| Compound | Space group | System | Theory | Remark | Result |
|---|---|---|---|---|---|
| Si₀.₅Ge₀.₅(100)-(2×1) with the dangling bond of every dimer atom saturated by one H | - | surface Si atom (bonded to Si and 2 Ge, and to Si of the adsorbate; level with the adsorbate-free surface's top heavy atom) beside the adsorbed product of the step Si-H* + SiH(NMe2)3 → Si-SiH(NMe2)2* + HNMe2, coverage 0.82 per nm² | PBEsol ΔSCF on r2SCAN+rVV10 geometries | its lab check passed, but had no case like this; one random arrangement of the alloy; the product may have lower forms | core-level Si 2p3/2 binding energy (from the vacuum level of the adsorbate-free surface, calibrated to one measured line) 103.99 eV; core-level Si 2p3/2 binding-energy shift (relative to the substrate's own line) -0.09 eV |
| H_i near the a-Y₂O₃/a-SiO₂ interface | - | 3.9 Å into the amorphous SiO2 from interface 1, bonded to 1 O at charge +1, bonded to 1 Si at charge -1 | HISS | one site in one model; a metastable level in HSE06; its depth differs with its charge; the same calculation in HSE06 missed its lab check | transition level above valence band of amorphous Y2O3 (0/-1) 2.78 eV |
| amorphous In-Zn oxide (In:Zn = 5:1) | - | O atom (bonded to 4 In; 3.28 Å from the defect) at an O vacancy (charge +2; the missing O was bonded to 1 In and 2 Zn; nearest metals In at 2.2 Å, Zn at 2.3 Å, Zn at 2.5 Å, In at 3.2 Å and In at 3.7 Å) | HSE06 on r2SCAN geometries | such values missed their lab check; a learned potential made the glass | quadrupole coupling C_Q of ¹⁷O 3.35 MHz |
| an N vacancy with added F near the interface of h-BN on monolayer MoS2 | - | 1.8 Å into the h-BN from interface 1 | TASK | one site in one model; includes a wider rearrangement of the stack; its depth differs with its charge; the same calculation in HSE06 missed its lab check | transition level above valence band of monolayer MoS2 (+2/0) 1.18 eV |
| hydroxylated (101) face of α-cristobalite SiO₂ with 4.9 OH nm⁻² present as single silanols | - | band of the antisymmetric B-O stretch of OH bonded to B (one mode per cell) at the reacting site before the step B-O-H* + HfCl4 → B-O-HfCl3* + HCl (earlier: BCl3 binds at O-H and loses Cl as HCl, then H2O replaces the grafted group's Cl with OH, releasing HCl (twice)), 1.6 nm² cell | rev-vdW-DF2 | not checked against measurements | infrared intensity (per cell, field normal to the surface) 9.7 km/mol |
| gas-phase addition Mo((CH3)3CN)2Cl2 + H2 → MoH((CH3)3CNH)((CH3)3CN)Cl2 | - | - | transition-state theory with Eckart tunneling on ωB97M-V//ωB97X-D3(BJ) | not checked against measurements; may be far slower at low pressure | log10 of the reaction probability per collision (100 °C, high-pressure limit) -23.0; log10 of the reaction probability per collision (200 °C, high-pressure limit) -19.1; log10 of the reaction probability per collision (300 °C, high-pressure limit) -16.5; log10 of the reaction probability per collision (400 °C, high-pressure limit) -14.6 |
| In-Ga-Zn oxide (amorphous, 4:1:1 metal atomic ratio) | - | O atom (bonded to 4 In; 3.05 Å from the defect) at interstitial H (charge -1; as a hydroxyl; nearest metals Ga at 2.4 Å, In at 2.7 Å, In at 2.7 Å, In at 2.9 Å and In at 3.1 Å) | LAK on r2SCAN geometries | such values missed their lab check; a learned potential made the glass; metals trap two of the electrons, and in HSE06 such forms are almost never as stable as charge +1; includes a lasting rearrangement of the glass | quadrupole coupling C_Q of ¹⁷O 2.93 MHz |
| zircon (ZrSiO₄) | - | Al_{Si}-N_{O}, charge +3, spin 1/2, about C1 symmetry, nucleus: Zr with 8 O at 2.02 to 2.44 Å, 3.31 Å from the atom with the most spin | PBEsol on HSE06 geometries | - | quadrupole coupling eQVzz/h of ⁹¹Zr -35.4 MHz; net spin on the atom (in its Voronoi cell) 0.024 electrons |
| zinc-blende ZnSe | F4̄3m | point defect C_{Se}, charge -2, no free-carrier scattering, 1e20 defects/cm³ | r2SCAN + T-matrix and Boltzmann transport | this method missed its lab check on dopants that give free carriers; the defect's scattering is probably a little low | mean phonon-defect scattering rate from the force-constant change alone (0.5 THz) 0.027 ns⁻¹; mean phonon-defect scattering rate from the force-constant change alone (1 THz) 0.54 ns⁻¹; mean phonon-defect scattering rate from the force-constant change alone (1.5 THz) 6.9 ns⁻¹; mean phonon-defect scattering rate from the force-constant change alone (2 THz) 54 ns⁻¹; mean phonon-defect scattering rate from the force-constant change alone (3 THz) 93 ns⁻¹ |
| N/Nb(110) with 9.8 N atoms nm⁻² adsorbed on the originally clean surface | - | 0.92 nm² cell | rev-vdW-DF2//r2SCAN+rVV10 | a rebuilt layer, which a real surface needn't reach; r2SCAN+rVV10 missed its lab check on level shifts | work function 4.05 eV; change in work function from the unmodified surface -0.67 eV |
| surface reaction Rh(acac)(CO)₂* → Rh(CH₃C(O)CHC(CH₂)O)(CO)₂* + H* on the Rh(111) surface carrying 15.9 preadsorbed Zn per square nanometre | - | 1.57 nm² cell, acac: acetylacetonate | rev-vdW-DF2 | this method missed its lab check on clean surfaces' barriers | activation barrier from the adsorbed reactant 1.38 eV; energy of the transition state relative to the gas-phase reactant 0.52 eV |
| zinc-blende InP | F-43m | Sr on In's site, charge -1, no free-carrier scattering, 1e20 defects/cm³ | HSE06 (partly with r2SCAN force constants) + T-matrix and Boltzmann transport | the same calculation in r2SCAN missed its lab check on dopants that give free carriers; the defect's scattering is probably a little low | mean phonon-defect scattering rate from the force-constant change alone (0.5 THz) 0.23 ns⁻¹; mean phonon-defect scattering rate from the force-constant change alone (1 THz) 15 ns⁻¹; mean phonon-defect scattering rate from the force-constant change alone (1.5 THz) 72 ns⁻¹; mean phonon-defect scattering rate from the force-constant change alone (2 THz) 67 ns⁻¹; mean phonon-defect scattering rate from the force-constant change alone (3 THz) 41 ns⁻¹ |
| one Pd adatom at the triangular-microfaceted B step of the Zn(0001) surface | - | - | transition-state theory on PBEsol with r2SCAN+rVV10's prefactor | the same calculation in r2SCAN+rVV10 missed its lab check on barriers; the adatom is metastable, as it's lower once it enters or rearranges the surface; the prefactor is assumed, and may be tenfold off | rate per path of hopping on the terrace (25 °C) 3.9e+08 s⁻¹; rate per path of hopping on the terrace (100 °C) 2.1e+09 s⁻¹; rate per path of hopping on the terrace (250 °C) 1.4e+10 s⁻¹; rate per path of hopping on the terrace (400 °C) 4.2e+10 s⁻¹ |
| Ge-Ge scission by NH₂O⁻(aq) (Ge model cluster: Ge(OH)₃-GeH₃) | - | 3 further explicit waters, etchant at 1 mol/L, associative path | r2SCAN-D4/SMD//B3LYP-D4 | this method missed its lab check | Gibbs energy of the reactant complex relative to the separated reactants (25 °C) -11.1 kJ/mol; Gibbs energy of the first transition state relative to the separated reactants (Ge-O forms, 25 °C) 11.1 kJ/mol; Gibbs energy of the first intermediate relative to the separated reactants (adduct, 25 °C) -4.3 kJ/mol; Gibbs energy of the second transition state relative to the separated reactants (Ge-Ge breaks, 25 °C) 70.2 kJ/mol; Gibbs energy of the second intermediate relative to the separated reactants (with the bond broken and a new group on the center, 25 °C) 54.7 kJ/mol; Gibbs energy of the third transition state relative to the separated reactants (H transfer, 25 °C) 63.3 kJ/mol |
| amorphous gallium zinc oxide with an atomic Ga:Zn ratio of 2:1 | - | Ga atom (neighbours O at 1.81, 1.82, 1.86 and 1.88 Å; nearest metal Ga at 2.76 Å; 7.75 Å from the defect) at an O vacancy holding one H (charge 0; as H on metal; the missing O was bonded to 2 Ga and 1 Zn; nearest metals Ga at 1.8 Å, Ga at 1.8 Å, Zn at 2.2 Å, Ga at 3.0 Å and Zn at 3.1 Å) | LAK on r2SCAN geometries | not checked against measurements; a learned potential made the glass; the isotropic part lacks core polarization; this form is never the stable one in HSE06 | isotropic ⁶⁹Ga hyperfine coupling 29.8 MHz; principal ⁶⁹Ga hyperfine value (smallest in size) 28.4 MHz; principal ⁶⁹Ga hyperfine value (middle in size) 28.8 MHz; principal ⁶⁹Ga hyperfine value (largest in size) 32.3 MHz |
| α-Al2O3 | R-3c | interstitial Co, charge +2, spin 3/2, about Ci symmetry, nucleus: Al with 6 O at 1.81 to 2.08 Å, 2.84 Å from the atom with the most spin, mean of 2 alike | r2SCAN on HSE06 geometries | the isotropic part lacks core polarization | isotropic ²⁷Al hyperfine coupling a 0.88 MHz; axial ²⁷Al hyperfine coupling b (A∥ = a + 2b) 0.83 MHz |